Computed values

1. Rb2Pb(CO3)2 in R-3m: DFT-r2SCAN C 2p PDOS per atom integrated over occupied states 1.4, occupied C 2p band center relative to the valence band maximum -5.85 eV, O 2p PDOS per atom integrated over occupied states 4.8, occupied O 2p band center relative to the valence band maximum -2.99 eV
2. Ca2PaNpO8 in P2/m: DFT-r2SCAN Pa 6d PDOS per atom integrated over occupied states 1.5, occupied Pa 6d band center relative to the valence band maximum -3.16 eV, Pa 5f PDOS per atom integrated over occupied states 1.5, occupied Pa 5f band center relative to the valence band maximum -1.57 eV, Np 6d PDOS per atom integrated over occupied states 1.6, occupied Np 6d band center relative to the valence band maximum -3.94 eV
3. tetragonal TaRh5Zn4 in P4/mmm, #123: DFT-r2SCAN Ta 5d PDOS per atom integrated over occupied states 3.8, occupied Ta 5d band center relative to the Fermi level -4.01 eV, Rh 4d PDOS per atom integrated over occupied states 8.6, occupied Rh 4d band center relative to the Fermi level -2.56 eV, Zn 3d PDOS per atom integrated over occupied states 10, occupied Zn 3d band center relative to the Fermi level -6.94 eV
4. monoclinic Ag3BiF7 in Cm, #8: DFT-r2SCAN F 2p PDOS per atom integrated over occupied states 5.7, occupied F 2p band center relative to the valence band maximum -3.81 eV
5. rhombohedral Pd4In3Ga in R3, #146: DFT-r2SCAN Ga 4s PDOS per atom integrated over occupied states 1.2, occupied Ga 4s band center relative to the Fermi level -6.42 eV, Ga 4p PDOS per atom integrated over occupied states 2.1, occupied Ga 4p band center relative to the Fermi level -3.47 eV
6. orthorhombic Na2NiS2 in Cmc2_1, #36: DFT-r2SCAN Ni 3d PDOS per atom integrated over occupied states 8.7, occupied Ni 3d band center relative to the valence band maximum -1.44 eV, S 3p PDOS per atom integrated over occupied states 5.0, occupied S 3p band center relative to the valence band maximum -3.14 eV
7. C8H8ClCuN2 in P-1: r2SCAN+rVV10 C 2p PDOS per atom integrated over occupied states 2.8, occupied C 2p band center relative to the valence band maximum -5.61 eV, Cl 3p PDOS per atom integrated over occupied states 5.6, occupied Cl 3p band center relative to the valence band maximum -3.01 eV
8. RbTcO3 in P-1: DFT-r2SCAN Rb 4p PDOS per atom integrated over occupied states 6.0, occupied Rb 4p band center relative to the valence band maximum -10.61 eV, Tc 4d PDOS per atom integrated over occupied states 4.7, occupied Tc 4d band center relative to the valence band maximum -5.08 eV, O 2p PDOS per atom integrated over occupied states 4.8, occupied O 2p band center relative to the valence band maximum -4.30 eV
9. tetragonal Ca2Cu4ZnGa3 in P-4m2, #115: DFT-r2SCAN Cu 3d PDOS per atom integrated over occupied states 9.7, occupied Cu 3d band center relative to the Fermi level -3.31 eV, Zn 3d PDOS per atom integrated over occupied states 10, occupied Zn 3d band center relative to the Fermi level -7.44 eV, Ga 4s PDOS per atom integrated over occupied states 1.5, occupied Ga 4s band center relative to the Fermi level -6.40 eV
10. tetragonal KNaSmTaO5 in P4/nmm, #129: DFT-r2SCAN K 3p PDOS per atom integrated over occupied states 6.0, occupied K 3p band center relative to the valence band maximum -12.70 eV, Sm 5d PDOS per atom integrated over occupied states 1.2, occupied Sm 5d band center relative to the valence band maximum -2.68 eV, Ta 5d PDOS per atom integrated over occupied states 2.5, occupied Ta 5d band center relative to the valence band maximum -3.36 eV
11. orthorhombic Co6Ga5Ge in Cmmm, #65: DFT-r2SCAN Co 3d PDOS per atom integrated over occupied states 8.0, occupied Co 3d band center relative to the Fermi level -1.99 eV, Ga 4s PDOS per atom integrated over occupied states 1.0, occupied Ga 4s band center relative to the Fermi level -7.98 eV, Ga 4p PDOS per atom integrated over occupied states 2.4, occupied Ga 4p band center relative to the Fermi level -4.83 eV
12. monoclinic La6ScIn5 in P2/m, #10: DFT-r2SCAN La 5d PDOS per atom integrated over occupied states 2.2, occupied La 5d band center relative to the Fermi level -1.51 eV, La 4f PDOS per atom integrated over occupied states 0.1, occupied La 4f band center relative to the Fermi level -0.86 eV, Sc 3d PDOS per atom integrated over occupied states 1.5, occupied Sc 3d band center relative to the Fermi level -0.83 eV
13. orthorhombic KLiThTe3 in Cmcm, #63: r2SCAN+rVV10 K 3p PDOS per atom integrated over occupied states 6.0, occupied K 3p band center relative to the valence band maximum -13.46 eV, Th 6d PDOS per atom integrated over occupied states 2.4, Th 5f PDOS per atom integrated over occupied states 0.6, occupied Th 5f band center relative to the valence band maximum -0.72 eV, Te 5s PDOS per atom integrated over occupied states 1.7
14. orthorhombic Pb2FeIrO8 in Cmmm, #65: DFT-r2SCAN Pb 6s PDOS per atom integrated over occupied states 0.9, occupied Pb 6s band center relative to the Fermi level -8.11 eV, Pb 6p PDOS per atom integrated over occupied states 0.8, occupied Pb 6p band center relative to the Fermi level -4.85 eV, Fe 3d PDOS per atom integrated over occupied states 5.7, occupied Fe 3d band center relative to the Fermi level -4.85 eV
15. triclinic C18H24N2O10S2 in P-1, #2: r2SCAN+rVV10 N 2p PDOS per atom integrated over occupied states 4.0, occupied N 2p band center relative to the valence band maximum -7.29 eV, S 3p PDOS per atom integrated over occupied states 1.5, occupied S 3p band center relative to the valence band maximum -6.60 eV
16. rhombohedral LaSc2Ir9 in R-3m, #166: DFT-r2SCAN La 5d PDOS per atom integrated over occupied states 2.3, occupied La 5d band center relative to the Fermi level -3.19 eV, La 4f PDOS per atom integrated over occupied states 0.2, occupied La 4f band center relative to the Fermi level -2.04 eV, Sc 3d PDOS per atom integrated over occupied states 1.7, occupied Sc 3d band center relative to the Fermi level -2.47 eV
17. half-Heusler ThNiSn: DFT-r2SCAN Th 6d PDOS per atom integrated over occupied states 3.0, occupied Th 6d band center relative to the valence band maximum -2.04 eV, Th 5f PDOS per atom integrated over occupied states 0.5, occupied Th 5f band center relative to the valence band maximum -1.44 eV, Ni 3d PDOS per atom integrated over occupied states 8.8, occupied Ni 3d band center relative to the valence band maximum -1.69 eV
18. SrAg4In in F-43m: DFT-r2SCAN Ag 4d PDOS per atom integrated over occupied states 9.9, occupied Ag 4d band center relative to the Fermi level -4.82 eV, In 5s PDOS per atom integrated over occupied states 1.6, occupied In 5s band center relative to the Fermi level -5.20 eV, In 5p PDOS per atom integrated over occupied states 2.8, occupied In 5p band center relative to the Fermi level -1.92 eV
19. InPO4 in C2221: DFT-r2SCAN In 5s PDOS per atom integrated over occupied states 0.5, occupied In 5s band center relative to the valence band maximum -5.54 eV, In 5p PDOS per atom integrated over occupied states 0.7, occupied In 5p band center relative to the valence band maximum -3.85 eV, P 3p PDOS per atom integrated over occupied states 1.0, occupied P 3p band center relative to the valence band maximum -4.67 eV
20. monoclinic Tl2InAlTe4 in C2, #5: r2SCAN+rVV10 Al 3p PDOS per atom integrated over occupied states 1.8, Te 5s PDOS per atom integrated over occupied states 1.7, occupied Te 5s band center relative to the valence band maximum -10.83 eV, Te 5p PDOS per atom integrated over occupied states 4.4, occupied Te 5p band center relative to the valence band maximum -2.15 eV
21. monoclinic ScPd4Sn in C2/m, #12: DFT-r2SCAN Sc 3d PDOS per atom integrated over occupied states 1.7, occupied Sc 3d band center relative to the Fermi level -2.72 eV, Pd 4d PDOS per atom integrated over occupied states 9.4, occupied Pd 4d band center relative to the Fermi level -3.03 eV, Sn 5s PDOS per atom integrated over occupied states 1.3, occupied Sn 5s band center relative to the Fermi level -8.19 eV
22. monoclinic Y6SnTe2Se3 in C2/m, #12: r2SCAN+rVV10 Y 4d PDOS per atom integrated over occupied states 2.1, Sn 5s PDOS per atom integrated over occupied states 1.3, occupied Sn 5s band center relative to the Fermi level -7.74 eV, Sn 5p PDOS per atom integrated over occupied states 3.3, occupied Sn 5p band center relative to the Fermi level -2.01 eV, Te 5s PDOS per atom integrated over occupied states 1.6
23. orthorhombic TaCoRuPt in Pmmm, #47: DFT-r2SCAN Ta 5d PDOS per atom integrated over occupied states 3.9, occupied Ta 5d band center relative to the Fermi level -3.46 eV, Co 3d PDOS per atom integrated over occupied states 7.7, occupied Co 3d band center relative to the Fermi level -2.29 eV, Ru 4d PDOS per atom integrated over occupied states 7.4, occupied Ru 4d band center relative to the Fermi level -2.73 eV
24. tetragonal Zr4NbTe4 in I4/m, #87: DFT-r2SCAN Te 5p PDOS per atom integrated over occupied states 4.3, occupied Te 5p band center relative to the Fermi level -4.09 eV
25. rhombohedral Sc2SbSe in R-3m, #166: DFT-r2SCAN Sc 3d PDOS per atom integrated over occupied states 1.9, occupied Sc 3d band center relative to the Fermi level -2.96 eV, Sb 5s PDOS per atom integrated over occupied states 1.6, occupied Sb 5s band center relative to the Fermi level -10.01 eV, Sb 5p PDOS per atom integrated over occupied states 4.0, occupied Sb 5p band center relative to the Fermi level -3.05 eV
26. trigonal KTlNpCl6 in P-31c, #163: r2SCAN+U K 3p PDOS per atom integrated over occupied states 6.0, occupied K 3p band center relative to the valence band maximum -11.64 eV, Tl 6s PDOS per atom integrated over occupied states 2.0, occupied Tl 6s band center relative to the valence band maximum -2.83 eV, Tl 6p PDOS per atom integrated over occupied states 0.6, Np 6d PDOS per atom integrated over occupied states 2.1
27. C18H26N2O14S2 in P-1: r2SCAN+rVV10 N 2p PDOS per atom integrated over occupied states 3.6, occupied N 2p band center relative to the valence band maximum -7.40 eV, S 3p PDOS per atom integrated over occupied states 1.5, occupied S 3p band center relative to the valence band maximum -6.97 eV
28. triclinic C10H10Br2Cl4CoN2 in P-1, #2: r2SCAN+rVV10 N 2p PDOS per atom integrated over occupied states 2.8, occupied N 2p band center relative to the valence band maximum -7.33 eV, H 1s PDOS per atom integrated over occupied states 0.6, occupied H 1s band center relative to the valence band maximum -7.16 eV, Co 3d PDOS per atom integrated over occupied states 7.3, occupied Co 3d band center relative to the valence band maximum -2.10 eV
29. monoclinic K3La2PrO6 in C2/m, #12: DFT-r2SCAN Pr 5d PDOS per atom integrated over occupied states 1.3, occupied Pr 5d band center relative to the valence band maximum -1.34 eV, O 2p PDOS per atom integrated over occupied states 4.9, occupied O 2p band center relative to the valence band maximum -0.84 eV
30. monoclinic Cr4Mn2Ga3N3 in C2/c, #15: DFT-r2SCAN Ga 4p PDOS per atom integrated over occupied states 2.3, occupied Ga 4p band center relative to the Fermi level -3.82 eV, N 2p PDOS per atom integrated over occupied states 4.2, occupied N 2p band center relative to the Fermi level -5.89 eV
31. monoclinic C10H12N2O5S in P2_1, #4: r2SCAN+rVV10 N 2p PDOS per atom integrated over occupied states 4.0, occupied N 2p band center relative to the valence band maximum -4.96 eV, S 3p PDOS per atom integrated over occupied states 1.6, occupied S 3p band center relative to the valence band maximum -7.14 eV
32. BaSm2CoO5 in Immm: r2SCAN+U O 2p PDOS per atom integrated over occupied states 5.0, occupied O 2p band center relative to the valence band maximum -2.66 eV